HSE run on Sc₃Cu₂Li (space group P4/mmm) finished: lowest optical phonon at the zone centre (negative if imaginary) = 83.37 cm⁻¹
B1WC run on SnAs₄Se₇ (space group P-3m1), -1.2% uniaxial strain parallel to [11-20] finished: calculated smallest direct gap = 0.831 eV
r²SCAN+D3(BJ)-ATM run on SrAgSn (space group P-6m2) finished: energy of formation = -0.57 eV per atom
GGA-PBEsol run on LiCuZnHfS4 (space group P222) finished: volume = 19.9 Å³ per atom
SevenNet-0 (machine-learned potential) run on Zr₃TaV₈ (space group R3m) finished: lowest optical phonon at the zone centre (negative if imaginary) = 59.17 cm⁻¹
HSE run on Ge₂TeS₃ (space group C2), -1% uniaxial strain parallel to [010] finished: onset of strong absorption (10 per μm) = 3.179 eV, reflectance at 589 nm = 19.86 %, refractive index at 589 nm = 2.608, extinction coefficient at 589 nm = 0.000, refractive index at 193 nm = 2.101, extinction coefficient at 193 nm = 1.808
r²SCAN run on PdSe (palladium(II) selenide) (space group P6₃mc) (remark: doubtful: it includes the strain energy of another functional's geometry) finished: energy relative to the R-3m structure = 123.2 meV/atom
WC run on Hf₃ZrC₂ (space group Pm), uniaxially strained by +2% along [010], zero transverse strain finished: calculated band gap = 0.00 eV